Computed values

Q: What does DD-RSH-CAM give for a B interstitial defect in zinc-blende AlAs (remark: a lower state may be missing; the guest may have taken a host atom's site; this method missed its lab check)?
A: The (3+/+) charge transition level above the VBM is 0.58 eV and the (3+/+) charge transition level below the CBM is 1.65 eV.

Q: What does HISS give for the complex formed by a N interstitial defect and a H interstitial defect in m-HfO2 (total magnetic moment 1 μB for q = -1 and 0 μB for q = -2, metastable configuration at q = -2) (remark: one charge is never the lowest (negative U); the same atoms are lower as another defect; this method missed its lab check)?
A: The (-/2-) charge transition level above the VBM is 3.42 eV and the (-/2-) charge transition level below the CBM is 3.16 eV.

Q: What does DD-r2SCAN give for Hg on C's site in C (space group Fd-3m) (net spin 2 μB at charge 0 and 1 μB at charge -1) (remark: the spin is unsure)?
A: The (0/-) charge transition level above the VBM is 2.93 eV and the (0/-) charge transition level below the CBM is 2.66 eV.

Q: What does rev-vdW-DF2 give for Te on S's site in free-standing monolayer GaS (remark: such values missed their lab check)?
A: The (+/0) charge transition level above the VBM is -0.34 eV, the (+/0) charge transition level below the CBM is 2.77 eV and the ε(+1/0) − E_vac is -6.78 eV.

Task: estimate the DFT (r2SCAN) result for C on Si's site next to interstitial H in 4H-SiC (space group P63mc) (in its lowest form at each charge) (remark: its two charges lie on unlike sites or axes; not checked against measurements).
Answer: (+/0) charge transition level above the VBM 1.07 eV, pressure coefficient of the (+1/0) charge transition level with respect to the valence band edge 5 meV/GPa and pressure coefficient of E_C − ε(+1/0) -2 meV/GPa

Q: What does r2SCAN+rVV10 give for an adatom of Cl on free-standing monolayer 1T-PtSe2 (remark: such values missed their lab check)?
A: The (+/0) charge transition level above the VBM is 0.34 eV, the (+/0) charge transition level below the CBM is 1.23 eV, the ε(+1/0) − E_vac is -5.61 eV, the (0/-) charge transition level above the VBM is 0.91 eV, the (0/-) charge transition level below the CBM is 0.67 eV and the ε(0/-1) − E_vac is -5.04 eV.

Task: estimate the hybrid DFT (HSE06) result for a Fe interstitial defect in cubic AsB (remark: a lower state may be missing; less sure for a partly filled d or f shell; this method missed its lab check).
Answer: (+/0) charge transition level above the VBM 0.67 eV and (+/0) charge transition level below the CBM 1.16 eV

Task: estimate the DFT (r2SCAN) result for the complex formed by a Ga vacancy defect and Sc on the Ga site in α-GaN (net magnetization 2 μB (q = +1), 3 μB (q = 0)) (remark: may be a broken-symmetry spin state; the spin is unsure; the pair isn't bound at some charges; one charge would lose its carrier to a band; this method missed its lab check).
Answer: (+/0) charge transition level above the VBM -0.07 eV and (+/0) charge transition level below the CBM 2.43 eV

Q: What does dielectric-dependent range-separated hybrid r2SCAN give for substitutional defect F_Se in an unsupported GaSe sheet one monolayer thick (remark: such values missed their lab check)?
A: The (+/0) charge transition level above the VBM is 1.88 eV, the (+/0) charge transition level below the CBM is 1.86 eV, the ε(+1/0) − E_vac is -4.91 eV, the (0/-) charge transition level above the VBM is 2.36 eV, the (0/-) charge transition level below the CBM is 1.38 eV and the ε(0/-1) − E_vac is -4.44 eV.

Task: estimate the DD-r2SCAN result for C on O's site next to N on O's site in beta-Ga2O3 (space group C2/m) (in its lowest form at each charge) (remark: its two charges lie on unlike sites or axes; not checked against measurements).
Answer: (+/-) charge transition level above the VBM 3.41 eV, pressure coefficient of the (+1/-1) charge transition level with respect to the valence band edge 0 meV/GPa and pressure coefficient of E_C − ε(+1/-1) 45 meV/GPa

Task: estimate the G₀W₀@r2SCAN + r2SCAN relaxation energies result for Ru on the Nb site in ferroelectric LiNbO3 (remark: less sure for a partly filled d or f shell; a charge may not be stable; the host's gap is unsure; not converged with the cell's size; not checked against measurements).
Answer: (3+/2+) charge transition level above the VBM 1.10 eV

Q: What does dielectric-dependent range-separated hybrid r2SCAN give for the Mg adatom defect in free-standing monolayer h-BN (remark: such values missed their lab check)?
A: The (+/0) charge transition level above the VBM is 2.53 eV and the ε(+1/0) − E_vac is -5.31 eV.

Q: What does DD-r2SCAN give for C on the Si site in alpha-quartz O2Si (space group P3_221, No. 154) (ground-state structure at each charge state q) (remark: not checked against measurements)?
A: The (+/0) charge transition level above the VBM is 2.63 eV, the pressure coefficient of the (+1/0) charge transition level with respect to the valence band edge is -101 meV/GPa and the pressure coefficient of E_C − ε(+1/0) is 230 meV/GPa.

Q: What does r2SCAN with HSE06 band edges give for Cu on Ge's site in GeSi3 (space group P-4m2) (an ordered alloy) (remark: less sure for a partly filled d or f shell; this method missed its lab check)?
A: The (0/-) charge transition level above the VBM is 0.47 eV and the (0/-) charge transition level below the CBM is 0.45 eV.

Task: estimate the hybrid DFT (HSE06) result for Co adsorbed on free-standing single-layer 2H-WSe2 (remark: the carrier is lower when delocalised; such values missed their lab check).
Answer: (0/-) charge transition level above the VBM 2.39 eV, (0/-) charge transition level below the CBM -0.31 eV and ε(0/-1) − E_vac -3.09 eV

Q: What does r2SCAN with HSE06 band edges give for interstitial W in zinc-blende ZnSe (space group F-43m) (remark: a lower state may be missing; spin-orbit coupling matters here, and is left out; less sure for a partly filled d or f shell; an unsure finite-size correction; the host's gap may be too narrow)?
A: The (3+/2+) charge transition level above the VBM is 0.76 eV and the (3+/2+) charge transition level below the CBM is 1.66 eV.

Task: estimate the G₀W₀@r2SCAN + r2SCAN relaxation energies result for Cr on the Ti site in tetragonal BaO3Ti (remark: the perfect host is probably unstable at 0 K; less sure for a partly filled d or f shell; the host's gap is unsure; not converged with the cell's size; not checked against measurements).
Answer: (2+/+) charge transition level above the VBM 0.98 eV

Task: estimate the hybrid DFT (HSE06) result for the complex formed by a H interstitial defect and P on the Si site in hafnon (HfO4Si) (ground-state structure at each charge state q) (remark: not checked against measurements).
Answer: (0/2-) charge transition level above the VBM 6.02 eV, pressure coefficient of the (0/-2) charge transition level with respect to the valence band edge 23 meV/GPa and pressure coefficient of E_C − ε(0/-2) 1 meV/GPa

Task: estimate the r2SCAN with HSE06 band edges result for P on the Sc site in cubic O3Sc2 (substitutional site 8a, coordination number 6 with O ligands, mean bond length at the site 2.12 Å) (remark: the host's gap may be too narrow).
Answer: (2+/0) charge transition level above the VBM 3.52 eV and (2+/0) charge transition level below the CBM 2.17 eV

Q: What does r2SCAN+rVV10 give for an adatom of Al on free-standing monolayer 1T-SnSe2 (remark: a shallow level, mostly set by the cell's size; depends on the cell's size; such values missed their lab check)?
A: The (+/0) charge transition level above the VBM is 0.76 eV, the (+/0) charge transition level below the CBM is 0.34 eV and the ε(+1/0) − E_vac is -5.57 eV.

Q: What does r2SCAN+rVV10 with HSE06 band edges give for Bi on Mo's site in 2H-MoS2 (space group P63/mmc) (remark: spin-orbit coupling matters here, and is left out; a charge may not be stable; this method missed its lab check)?
A: The (-/2-) charge transition level above the VBM is 1.18 eV, the (-/2-) charge transition level below the CBM is 0.30 eV, the (2-/3-) charge transition level above the VBM is 1.45 eV and the (2-/3-) charge transition level below the CBM is 0.03 eV.

Q: What does rev-vdW-DF2 give for the adsorbed Ti atom on suspended single-layer penta-PdS2 (remark: an unsure charge correction; such values missed their lab check)?
A: The (-/2-) charge transition level above the VBM is 2.07 eV, the (-/2-) charge transition level below the CBM is -0.77 eV and the ε(-1/-2) − E_vac is -3.71 eV.

Q: What does rev-vdW-DF2 give for substitutional Zn on the Sn site in freestanding 1T-SnS2 monolayer (remark: the same atoms are lower as another defect; one charge is never the lowest in HSE06 (negative U); its spin or shape changed in this method; such values missed their lab check)?
A: The (+/0) charge transition level above the VBM is -0.17 eV, the (+/0) charge transition level below the CBM is 1.65 eV and the ε(+1/0) − E_vac is -7.12 eV.

Q: What does HISS give for a La vacancy defect in hexagonal La2O3 (total magnetic moment 1 μB for q = 0 and 0 μB for q = -1, metastable configuration at q = -1) (remark: the same atoms are lower as another defect; this method missed its lab check)?
A: The (0/-) charge transition level above the VBM is 1.59 eV and the (0/-) charge transition level below the CBM is 4.30 eV.

Task: estimate the DD-RSH-CAM result for Mo on the Y site in rhombohedral FOY (remark: less sure for a partly filled d or f shell; a charge may not be stable; the carriers may be the host's own; the host's gap may be too wide).
Answer: (2-/3-) charge transition level above the VBM 8.11 eV, (2-/3-) charge transition level below the CBM 0.42 eV, (3-/4-) charge transition level above the VBM 8.18 eV and (3-/4-) charge transition level below the CBM 0.35 eV

Q: What does r2SCAN+rVV10+SOC give for substitutional defect Ag_In in an unsupported InSe sheet one monolayer thick (remark: such values missed their lab check)?
A: The (0/-) charge transition level above the VBM is 1.33 eV, the (0/-) charge transition level below the CBM is 0.72 eV, the ε(0/-1) − E_vac is -4.91 eV, the (-/2-) charge transition level above the VBM is 2.06 eV, the (-/2-) charge transition level below the CBM is -0.01 eV and the ε(-1/-2) − E_vac is -4.18 eV.

Q: What does r2SCAN+rVV10+SOC give for substitutional molybdenum on the inner nitrogen sublattice of a free-standing MoSi2N4 monolayer (remark: such values missed their lab check)?
A: The (+/0) charge transition level above the VBM is 0.03 eV, the (+/0) charge transition level below the CBM is 1.87 eV, the ε(+1/0) − E_vac is -5.44 eV, the (0/-) charge transition level above the VBM is 1.66 eV, the (0/-) charge transition level below the CBM is 0.24 eV and the ε(0/-1) − E_vac is -3.82 eV.

Task: estimate the r2SCAN+rVV10 on r2SCAN geometries result for an excess Ru atom in BPSG with B:P:Si = 3:2:14 (mean of per-cell minimum-energy sites) (remark: not checked against measurements; the glass is a bond-switching model).
Answer: (2+/+) charge transition level above the VBM 1.61 eV, (+/0) charge transition level above the VBM 3.09 eV and (0/-) charge transition level above the VBM 3.88 eV

Q: What does r2SCAN with HSE06 band edges give for Li on the Si site in β-N4Si3 (remark: a charge may not be stable; the carriers may be the host's own; the host's gap may be too narrow)?
A: The (3+/0) charge transition level above the VBM is 0.23 eV and the (3+/0) charge transition level below the CBM is 5.53 eV.

Q: What does hybrid DFT (HSE06) give for a N interstitial defect in c-Si (net magnetization 0 μB (q = +1), 1 μB (q = 0))?
A: The (+/0) charge transition level above the VBM is 0.50 eV and the (+/0) charge transition level below the CBM is 0.64 eV.
Experiment gives Si (Fd-3m) a defect level below the conduction band of 0.142 eV (for N, donor, implanted at 625 C, possibly interstitial N) and a defect level below the conduction band of 0.142 eV (for N, donor, ion implanted at 625 C, possibly interstitial N).

Q: What does hybrid DFT (HSE06) give for an Au interstitial defect in sapphire (Al2O3) (remark: a lower state may be missing; spin-orbit coupling matters here, and is left out; the carriers may be the host's own; less sure for a partly filled d or f shell; an unsure finite-size correction; a charge may not be stable; the host's gap may be too narrow; the guest may have taken a host atom's site; this method missed its lab check)?
A: The (5+/4+) charge transition level above the VBM is 0.44 eV and the (5+/4+) charge transition level below the CBM is 7.67 eV.

Q: What does rev-vdW-DF2 give for free-standing 2H-WS2 monolayer containing Hf_W beside V_S (remark: depends on the cell's size; such values missed their lab check)?
A: The (+/0) charge transition level above the VBM is -0.23 eV, the (+/0) charge transition level below the CBM is 2.10 eV and the ε(+1/0) − E_vac is -6.16 eV.